platinum diphosphide (PtP$_2$) [Pnnm], temperature: 600 K by r²SCAN → cubic anharmonic force as a percentage of the harmonic force at classical thermal displacements 15, four-phonon percentage of the total scattering rate of heat-carrying phonons 6, coherence contribution to lattice thermal conductivity in percent 0.00
RbGa3 [I-4m2], at 300 K by r²SCAN → cubic anharmonic force as a percentage of the harmonic force at classical thermal displacements 21, four-phonon percentage of the total scattering rate of heat-carrying phonons 8, coherence contribution to lattice thermal conductivity in percent 10
AgCuVO$_4$ [Pnma], temperature: 300 K by r²SCAN → cubic anharmonic force as a percentage of the harmonic force at classical thermal displacements 17, four-phonon percentage of the total scattering rate of heat-carrying phonons 21, coherence contribution to lattice thermal conductivity in percent 26
MnInCrS4 [Imma], at 600 K by r²SCAN → cubic anharmonic force as a percentage of the harmonic force at classical thermal displacements 26, four-phonon percentage of the total scattering rate of heat-carrying phonons 11, coherence contribution to lattice thermal conductivity in percent 7
Sr$_3$GaN$_3$ [P6$_3$/m], temperature: 300 K by r²SCAN → cubic anharmonic force as a percentage of the harmonic force at classical thermal displacements 18, four-phonon percentage of the total scattering rate of heat-carrying phonons 5, coherence contribution to lattice thermal conductivity in percent 4
Sr$_2$ZnGe$_2$O$_7$ melilite, temperature: 300 K by r²SCAN → cubic anharmonic force as a percentage of the harmonic force at classical thermal displacements 16, four-phonon percentage of the total scattering rate of heat-carrying phonons 30, coherence contribution to lattice thermal conductivity in percent 39
BiVO(PO$_4$) [P-1], temperature: 300 K by r²SCAN+U → cubic anharmonic force as a percentage of the harmonic force at classical thermal displacements 14, four-phonon percentage of the total scattering rate of heat-carrying phonons 7, coherence contribution to lattice thermal conductivity in percent 4
MnSn(BO$_3$)$_2$ [R-3], temperature: 600 K by r²SCAN+U → cubic anharmonic force as a percentage of the harmonic force at classical thermal displacements 19, four-phonon percentage of the total scattering rate of heat-carrying phonons 9, coherence contribution to lattice thermal conductivity in percent 7
BaGd$_2$PdO$_5$ [P4/mbm], temperature: 300 K by r²SCAN → cubic anharmonic force as a percentage of the harmonic force at classical thermal displacements 15, four-phonon percentage of the total scattering rate of heat-carrying phonons 9, coherence contribution to lattice thermal conductivity in percent 14
BaMgMnTe$_3$ [Cmcm], temperature: 300 K by r²SCAN+rVV10 → cubic anharmonic force as a percentage of the harmonic force at classical thermal displacements 22, four-phonon percentage of the total scattering rate of heat-carrying phonons 11, coherence contribution to lattice thermal conductivity in percent 12
V9S8 [P1], at 600 K by r²SCAN → cubic anharmonic force as a percentage of the harmonic force at classical thermal displacements 23, four-phonon percentage of the total scattering rate of heat-carrying phonons 4, coherence contribution to lattice thermal conductivity in percent 6
Ba3In2(PO4)4 [P21/c], at 600 K by r²SCAN → cubic anharmonic force as a percentage of the harmonic force at classical thermal displacements 19, four-phonon percentage of the total scattering rate of heat-carrying phonons 24, coherence contribution to lattice thermal conductivity in percent 52
barium tetragermanate (BaGe$_4$O$_9$) [P321], temperature: 300 K by r²SCAN → cubic anharmonic force as a percentage of the harmonic force at classical thermal displacements 14, four-phonon percentage of the total scattering rate of heat-carrying phonons 10, coherence contribution to lattice thermal conductivity in percent 16
InGaS$_3$ [P6$_1$], temperature: 600 K by r²SCAN → cubic anharmonic force as a percentage of the harmonic force at classical thermal displacements 25, four-phonon percentage of the total scattering rate of heat-carrying phonons 13, coherence contribution to lattice thermal conductivity in percent 14
chalcopyrite CdGeP2 [I-42d], at 300 K by r²SCAN → cubic anharmonic force as a percentage of the harmonic force at classical thermal displacements 17, four-phonon percentage of the total scattering rate of heat-carrying phonons 11, coherence contribution to lattice thermal conductivity in percent 1
Mg2Sn3O8 [C2/m], at 300 K by r²SCAN → cubic anharmonic force as a percentage of the harmonic force at classical thermal displacements 15, four-phonon percentage of the total scattering rate of heat-carrying phonons 4, coherence contribution to lattice thermal conductivity in percent 3